Calculated properties

[ωB97M-V/C-PCM//B3LYP-D4] the aqueous cleavage of the Ga-As bond of Ga(OH)2(H2O)-AsH2 (a cluster model of GaAs) by HF, 4 further explicit waters, etchant at 1 mol/L, an alternative to the lowest path found, direct path with no adduct (remark: this method missed its lab check; the metal has fewer neighbors than in many solids, so may react far more easily than its film; the metal may hold too few waters; ωB97M-V's barriers on metals are below measured ones): largest free energy barrier at 25 °C measured from the reactants or any preceding minimum = 105.1 kJ mol⁻¹
[RPBE on rescaled r²SCAN geometries] added bromine atom in amorphous Ru50Ta50, mean over cells, without zero-point energy (remark: not checked against measurements; a site's energy may be too low, if the glass itself settled; a most stable site has a host atom moved to another place, and a lower one may have been missed; a learned potential made the glass): lowest site solution energy per atom referenced to gaseous Br2 = 1.94 eV
[r²SCAN+rVV10] NH2/H-terminated AlN(10-10) (one NH2 on each surface Al, one H on each surface N), band of the antisymmetric Al-N stretch of NH bonded to three Al (one mode per cell) at the reacting site after the step N-H* + Hf(NEtMe)4 → N-Hf(NEtMe)3* + HNEtMe, 0.9 nm² cell (remark: the product may have lower forms): mean bond distance of the stretching bonds = 1.886 Å
[rev-vdW-DF2] bare Ir(111), ordered monolayer of the sulfonic acid C4H10O3S (R-SO3H → RSO3* + ½ H2, R = butyl), 3.93 molecules per nm², 1 per cell (remark: not checked against measurements; a thicker slab probably binds a little more strongly): grafting energy per molecule from the vapour onto the ungrafted surface (favourable when negative) = -1.19 eV, area-normalized reaction energy with respect to the uncoated substrate and the vapor (negative values favorable) = -4.7 eV/nm²
[DD-PBE0 on HSE06 geometries] θ-Al2O3, complex of Ga on the Al site and an O-site vacancy, charge -1, spin 1/2, on the Al site with 4 O at a mean 1.77 Å and the O site with 3 Al at a mean 1.79 Å, about C1 symmetry, nucleus: Ga with 3 O at 1.91 to 1.99 Å and 1 Al at 2.42 Å, part of the defect, 3.11 Å from the atom with the most spin (remark: the isotropic part lacks core polarization): A_iso(⁶⁹Ga) = 1937 MHz, axial hyperfine coupling constant b of ⁶⁹Ga (with A∥ = a + 2b) = 43.2 MHz
[B3LYP-D4/C-PCM] intermediate 1 in the scission of the Ge-O bond of GeO2 (cluster model Ge(OH)3-OGe(OH)3) by H3PO4 in an aqueous medium, 1 further explicit water, etchant at 1 mol/L, associative path; at this point: adduct: Ge–O(leaving group) distance = 1.804 Å
[r²SCAN+rVV10] vacancy-compensated Lu-doped HfO2 in the antipolar Pbca structure, 6.25% Lu on cation sites, 1.56% V_O on O sites, clamped to the polar phase's (001) plane at -2% biaxial strain, in its own lowest orientation, one quasi-random Hf30Lu2O63 cell (remark: not checked against measurements): energy relative to the polar o-phase (Pca2_1) film = -47.0 meV per formula unit
[r²SCAN on r²SCAN+rVV10 geometries] clean (100)-oriented TiN surface, surface Ti atom (bonded to 5 N, and to 2 C of the adsorbate; 0.3 Å above the adsorbate-free surface's top heavy atom) beside intact adsorbed RuCpEt(CO)2, coverage 0.86 per nm²: ground-state Bader charge of Ti = 1.82 e, Bader charge on core-ionised Ti, counting the hole's positive charge = 1.46 e
[HSE06-D3(BJ)//r²SCAN+rVV10 with a ωB97M-V cluster correction] Ge(100)-(2×1):H, one H per surface dimer atom, reaction Ge-H* + TiCl4 → Ge-Cl* + TiHCl3 (ligand's swap with surface hydrogen), 1.28 nm² cell (remark: not checked against measurements): adsorption energy before reaction (negative if bound) = -0.60 eV, reaction energy ΔE, separated reactants → separated products = 0.89 eV, ΔE_rxn from the separated reactants to the adsorbed products, prior to desorption = 0.29 eV, energy of desorption of the gaseous product = 0.60 eV
[r²SCAN molecular dynamics] rearranged form of amorphous SiO2 with F, one impact of a neutral 5 eV O atom, incident along the normal, on a line that passes 0.56 Å from F 1.4 Å below the top and 0.92 Å from Si 2.3 Å below the top, slab at 0 K, depths below the host's highest atom, negative above it (remark: one trajectory, not a mean; a learned potential made the glass): instantaneous separation r between the projectile and its nearest neighbour at 1.2 fs = 2.85 Å, instantaneous separation r between the projectile and its nearest neighbour at 9.3 fs = 2.23 Å, instantaneous separation r between the projectile and its nearest neighbour at 17.8 fs = 1.67 Å, instantaneous separation r between the projectile and its nearest neighbour at 32.7 fs = 1.54 Å, instantaneous separation r between the projectile and its nearest neighbour at 47.7 fs = 1.49 Å, instantaneous separation r between the projectile and its nearest neighbour at 64 fs = 1.56 Å
[LC-ωPBE-D3(BJ)/SMD//B3LYP-D4] aqueous reaction with reactants HF and Ge(OH)(OGeOH) and products GeF(OH) and Ge(OH)2, undissociated molecules at 1 mol/L in pure water, no explicit solvent (remark: checked against only a few measurements; the continuum hydrates HF too weakly): ΔG at 25 °C = -39.9 kJ mol⁻¹
[r²SCAN+rVV10] a free-standing (001) film of 6 cation layers cut from tetragonal (P42/nmc) Hf0.5Zr0.5O2, indexed on a 3.6 × 3.6 × 5.2 Å cell, Hf and Zr in alternate planes, with 2 HCl taken up on each face per 26 Å² cell (remark: not checked against measurements; the bare film is only metastable): average adsorption energy E_ads per HCl molecule, referenced to the clean slab (negative if favourable) = -1.505 eV
[HSE06] a Ge dangling bond (backed by three Ge) with added F near the interface of GeO2 on Ge(001) (model 2), 2.3 Å into the Ge from interface 1 (remark: one site in one model; the site was built around H, so may be tight; a lower structure may be missing; not checked against measurements): binding energy (positive = bound) relative to interstitial F located 8.8 Å into the Ge, with the Fermi level at the Ge valence band maximum = 2.21 eV, energy gained on trapping F from an interstitial site 8.8 Å deep in the Ge with EF at Ge midgap = 1.77 eV, BE vs. interstitial F at depth 8.8 Å in Ge (EF at Ge CB edge, positive = bound) = 1.10 eV
[r²SCAN on HSE06 geometries] beta-Ga2O3 [C2/m, No. 12], complex of Cl on the O site and Li on the Ga site, charge +1, spin 1, on the Ga site with 4 O at a mean 1.84 Å and the O site with 3 Ga at a mean 1.91 Å, about Cs symmetry, nucleus: Li with 3 O at 1.78 to 1.84 Å and 1 Cl at 2.24 Å, part of the defect, 1.84 Å from the atom with the most spin: ⁷Li isotropic hyperfine coupling constant = -4.61 MHz, ⁷Li dipolar hyperfine coupling T (A∥ = a_iso + 2T) = 1.77 MHz, nuclear quadrupole coupling constant of lithium-7 = -0.30 MHz, N↑ − N↓ in the atom's Voronoi cell = -0.011 electrons
[transition-state theory with Eckart tunneling on r²SCAN-D4//ωB97X-D3(BJ)] ligand redistribution MoOF4(g) + BCl3(g) → MoOClF3(g) + BCl2F(g) (remark: not checked against measurements): log₁₀[k∞(100 °C)/(cm³ molec⁻¹ s⁻¹)] = -16.3, log₁₀[k∞(200 °C)/(cm³ molec⁻¹ s⁻¹)] = -16.0, log₁₀[k∞(300 °C)/(cm³ molec⁻¹ s⁻¹)] = -15.7, log₁₀[k∞(400 °C)/(cm³ molec⁻¹ s⁻¹)] = -15.5
[BEEF-vdW on rescaled rev-vdW-DF2 geometries] outward diffusion of O at the Al-terminated NiAl(100) surface, 1.5 O atoms/nm², from its most stable site 2.15 to 4.3 Å deep to that up to 2.15 Å deep (remark: not checked against measurements): ZPE-uncorrected overall barrier = 0.05 eV
[HSE06 on r²SCAN geometries] amorphous ternary oxide containing indium and gallium in a mole ratio of 1 to 1, Ga atom (bonded to 4 O at 1.84 to 1.87 Å), defect-free, quenched sample 7 (remark: such values missed their lab check; a learned potential made the glass; the sign means little, as η is near 1): ⁷¹Ga C_Q = 8.1 MHz
[ωB97M-V/SMD//B3LYP-D4] aqueous Cd-Se scission with HF as the etching species (Cd(OH)(H2O)2-SeH cluster for CdSe), 3 further explicit waters, etchant at 1 mol/L, a path on which the metal first binds the new group (remark: this method missed its lab check; the metal has fewer neighbors than in many solids, so may react far more easily than its film; the metal may hold too few waters; ωB97M-V's barriers on metals are below measured ones): largest free energy barrier at 25 °C measured from the reactants or any preceding minimum = 60.4 kJ mol⁻¹, log10 of the per-bond transition state theory rate in s⁻¹ at 25 °C in 1 M etchant = 2.2
[r²SCAN+rVV10//rev-vdW-DF2] SiH2I2 on F-covered, Si-terminated TiSi2(111) (C54 phase, F coverage 15.4 nm⁻²), 1.36 nm² cell (remark: the same calculation in rev-vdW-DF2 missed its lab check on clean surfaces; the surface itself rearranges; the layer rearranges into a lower form than its reference; the layer has a lower arrangement that the search missed; may include a further rebuilding of the surface): adsorption energy E_ads (negative = bound) = -0.46 eV
[r2SCAN] Al-doped MgZnO2 (Pmc2₁) with 3.12% of the Zn sites replaced by Al (6.6×10²⁰ cm⁻³), ordered alloy, periodic array of neutral dopants, at the undoped r2SCAN lattice, no spin-orbit coupling (remark: not checked against measurements): penetration of the Fermi level into the rigid conduction band of the undoped host filled with as many electrons = 0.752 eV, N(EF) of the undoped host with rigid bands filled to the same electron concentration = 1.6e+21 per eV per cm³
[r²SCAN on HSE06 geometries] BN [F-43m], Cr on B's site, charge -2, spin 5/2, about Td symmetry, nucleus: Cr with 4 N at 1.88 Å, part of the defect and with the most spin: N↑ − N↓ in the atom's Voronoi cell = 3.509 electrons
[ωB97M-V/SMD//B3LYP-D4] first transition state in the aqueous cleavage of the Si-N bond of SiCl(OH)2-NHSiH3 (a cluster model of nitride with leftover Cl) by HF2⁻, 3 further explicit waters, etchant at 1 mol/L, associative path; at this point: Si-F forms: Si-N Wiberg bond order (bond to the leaving group) = 0.57, IAO net charge q(Si) of the central atom = 1.74 e, q_IAO(leaving N) = -0.97 e, WBI of the forming Si–F bond = 0.16
[r²SCAN-D4//ωB97X-D3(BJ)] the gas-phase protolysis WO2ClI + HI → WO2I2 + HCl (remark: the same calculation in ωB97M-V missed its lab check on activation energies): enthalpy of activation at 298 K (singlet pathway, from separated reactants) = 49.0 kJ mol⁻¹
[rev-vdW-DF2] CCHCHCHCC* → CHCHCHC* + C2* on the Si-terminated TiSi(210) surface (b < c < a) (remark: this method missed its lab check; a much lower path may exist): barrier height from the adsorbed reactant to the transition state = 1.58 eV